First-principles data

compound  symmetry  system  method  remark  result  measured
Ba3(AsO4)2  R-3m  absolute temperature 300 K  DFT-r2SCAN  -  50% quantile of the κ_L-weighted phonon frequency distribution for a 100 nm grain size 65 cm^-1; 90% quantile of the κ_L-weighted phonon frequency distribution for a 100 nm grain size 355 cm^-1  -
Mg3N2  P6_3/mmc  -  DFT-r2SCAN  -  frequency of the highest phonon mode 731 cm^-1; highest LO phonon frequency at Γ 731 cm^-1; average phonon frequency 383 cm^-1; first-moment Debye temperature 735 K; largest gap in the phonon spectrum 13 cm^-1; energy of zero-point lattice vibrations 71.3 meV/atom  -
rock-salt LaTe  -  -  PBEsol+SOC  -  bulk resistivity at room temperature 24.0 μΩ cm  resistivity = 50 μΩ cm (NaCl type)
Ca2AuAs  Fm-3m  -  DFT-HSE06  -  high-frequency relative permittivity 27.3; refractive index 5.23; birefringence magnitude 0.000; normal-incidence reflectivity from ε_∞ 0.461; electronic polarisability 20.2 Å³ per formula unit  -
SrMgBiF  P4/nmm  -  r2SCAN+SOC  The undoped crystal's own electrons and holes change the coefficient by 10 μV/K or more up to 10¹⁸ per cm³ at 900 K, and the second set's often at heavier doping and lower temperature too. Those values hang on the gap, and on giving electrons and holes the same relaxation time. r2SCAN usually makes a gap too narrow. HSE06 gives these bands a gap of 0.78 eV  a-axis Seebeck coefficient α_a (undoped, T = 600 K) -55 μV K⁻¹; a-axis Seebeck coefficient α_a (undoped, T = 900 K) -25 μV K⁻¹; undoped c-axis Seebeck coefficient at 600 K -797 μV K⁻¹; undoped c-axis Seebeck coefficient at 900 K -633 μV K⁻¹  -
Sr7H12Cl2  P-6  -  DFT-r2SCAN  -  maximum Pockels coefficient r_max 0.22 pm/V; (n³r)_max 1.55 pm/V; max. EO figure of merit n³r/ε_r (ε_r parallel to the field) 0.17 pm/V  -
PrAuGe  P6_3mc  -  DFT-HSE06  -  intrinsic electrical conductivity in the a direction divided by the relaxation time at 300 K 110 ×10¹⁸ per Ω m s; intrinsic electrical conductivity in the a direction divided by the relaxation time at 600 K 120 ×10¹⁸ per Ω m s; intrinsic electrical conductivity in the a direction divided by the relaxation time at 900 K 120 ×10¹⁸ per Ω m s; intrinsic σ/τ along c at 300 K 40 ×10¹⁸ per Ω m s; intrinsic σ/τ along c at 600 K 47 ×10¹⁸ per Ω m s; intrinsic σ/τ along c at 900 K 55 ×10¹⁸ per Ω m s  -
Mg3Ta2O8  Cmce  -  DFT-r2SCAN  -  volume per atom 12.0 Å3/atom  -
Sr2MoO4  Immm  -  r2SCAN+U  -  formation energy per atom -2.76 eV per atom  -
PbZrO3  R-3c  electrons in the conduction band  r2SCAN+SOC  -  max. power factor/τ (Seebeck magnitude ≥ 100 μV/K, T = 300 K) 9.6 ×10¹⁰ W/(m K² s)  -
Sr2V2O7  C2/m  electrons in the conduction band  r2SCAN+SOC  -  Seebeck coefficient at 900 K and a carrier concentration of 1e+18 cm⁻³ -840 μV K⁻¹; Seebeck coefficient at 900 K and a carrier concentration of 1e+19 cm⁻³ -642 μV K⁻¹; Seebeck coefficient at 900 K and a carrier concentration of 1e+20 cm⁻³ -443 μV K⁻¹; Seebeck coefficient at 900 K and a carrier concentration of 1e+21 cm⁻³ -244 μV K⁻¹  -
α-NaFeO2-type SrHfN2  -  electrons in the conduction band  r2SCAN+SOC  The undoped crystal's own electrons and holes change the coefficient by 10 μV/K or more up to 10¹⁸ per cm³ at 600 K and up to 10¹⁹ at 900 K, and the second set's often at heavier doping and lower temperature too. Those values hang on the gap, and on giving electrons and holes the same relaxation time. r2SCAN usually makes a gap too narrow. HSE06 gives these bands a gap of 1.13 eV  Seebeck coefficient at 300 K and a carrier concentration of 1e+18 cm⁻³ -458 μV K⁻¹; Seebeck coefficient at 300 K and a carrier concentration of 1e+19 cm⁻³ -264 μV K⁻¹; Seebeck coefficient at 300 K and a carrier concentration of 1e+20 cm⁻³ -100 μV K⁻¹; Seebeck coefficient at 300 K and a carrier concentration of 1e+21 cm⁻³ -25 μV K⁻¹  -